1. monoclinic HfSnTe4 (No. 12): rev-vdW-DF2 bulk modulus 29 GPa
2. monoclinic Lu2TaNbO8 (No. 3): PBEsol bulk modulus 160 GPa